Calculated properties

According to HSE06 hybrid DFT, Sr2TiRuO6 (P4/mmm) (P4/mmm order with 33% unlike pairs) (remark: doubtful: it includes the strain energy of another functional's geometry) has an energy difference ΔE with respect to the Fm-3m ordered configuration of 64.27 meV atom⁻¹.
At the DFT (PBEsol) level, CdHfF₆ (P4/mmm, tetragonal) (ordered, space group P4/mmm, 33% unlike pairs) shows an energy difference ΔE with respect to the Fm-3m ordered configuration of 231.6 meV atom⁻¹.
At the DFT-LDA level, ordered Ca₃Sn₀.₅Si₀.₅O (P4/mmm, tetragonal) (ordered, space group P4/mmm, 33% unlike pairs) (remark: doubtful: it includes the strain energy of another functional's geometry) shows an energy difference ΔE with respect to the Fm-3m ordered configuration of -3.373 meV atom⁻¹.
At the DFT-LDA level, AgSbH₆ (P4/mmm, tetragonal) (ordered, space group P4/mmm, 67% unlike pairs) (remark: doubtful: it includes the strain energy of another functional's geometry) shows an energy difference ΔE with respect to the Fm-3m ordered configuration of 28.51 meV atom⁻¹.
At the mBEEF level, Sr₂ZrPdO₆ (P4/mmm, tetragonal) (ordered, space group P4/mmm, 67% unlike pairs) (remark: doubtful: it includes the strain energy of another functional's geometry) shows an energy difference ΔE with respect to the Fm-3m ordered configuration of 46.09 meV atom⁻¹.
According to SCAN+rVV10, HfCo₂Ga (P4/mmm, tetragonal) (remark: doubtful: it includes the strain energy of another functional's geometry) has an energy difference ΔE with respect to the Fm-3m ordered configuration of 167.8 meV atom⁻¹.
At the PBEsol+D3 level, MgSnF6 (P4/mmm) (P4/mmm order with 67% unlike pairs) (remark: doubtful: it includes the strain energy of another functional's geometry) shows an energy difference ΔE with respect to the Fm-3m ordered configuration of 81.05 meV atom⁻¹.
According to SevenNet-0 (machine-learned potential), Ba₂LuWO₆ (P4/mmm, tetragonal) (ordered, space group P4/mmm, 67% unlike pairs) has an energy difference ΔE with respect to the Fm-3m ordered configuration of 33.33 meV atom⁻¹.
At the r2SCAN meta-GGA level, MgNi₂Ga (P4/mmm, tetragonal) (remark: doubtful) shows an energy difference ΔE with respect to the Fm-3m ordered configuration of 15.97 meV atom⁻¹.
At the HSE06 hybrid DFT level, ordered Hf₃Zr₀.₅Ti₀.₅N (P4/mmm, tetragonal) (ordered, space group P4/mmm, 67% unlike pairs) (remark: doubtful: it includes the strain energy of another functional's geometry) shows an energy difference ΔE with respect to the Fm-3m ordered configuration of -5.206 meV atom⁻¹.
At the rigid-ion Morse (force field) level, Ba2TiSnO6 (P4/mmm) (P4/mmm order with 33% unlike pairs) shows an energy difference ΔE with respect to the Fm-3m ordered configuration of 6.857 meV atom⁻¹.
At the DFT (PBEsol) level, ordered CsCd₀.₅Zn₀.₅F₃ (P4/mmm, tetragonal) (ordered, space group P4/mmm, 33% unlike pairs) shows an energy difference ΔE with respect to the Fm-3m ordered configuration of 13.59 meV atom⁻¹.
At the PET-MAD-S 1.6 (machine-learned potential) level, ordered Pt₃Al₀.₅In₀.₅ (P4/mmm, tetragonal) (ordered, space group P4/mmm, 33% unlike pairs) shows an energy difference ΔE with respect to the Fm-3m ordered configuration of -18.72 meV atom⁻¹.
According to r2SCANh, Sr₂AlNbO₆ (P4/mmm, tetragonal) (ordered, space group P4/mmm, 67% unlike pairs) (remark: doubtful: it includes the strain energy of another functional's geometry) has an energy difference ΔE with respect to the Fm-3m ordered configuration of 49.37 meV atom⁻¹.
At the RPA@r2SCAN level, YPd₂Bi (P4/mmm, tetragonal) (ordered, space group P4/mmm, 67% unlike pairs) shows an energy difference ΔE with respect to the Fm-3m ordered configuration of 104.3 meV atom⁻¹.
At the HSE12s level, Cs₂AgBiCl₆ (P4/mmm, tetragonal) (ordered, space group P4/mmm, 33% unlike pairs) (remark: doubtful: it includes the strain energy of another functional's geometry) shows an energy difference ΔE with respect to the Fm-3m ordered configuration of 65.43 meV atom⁻¹.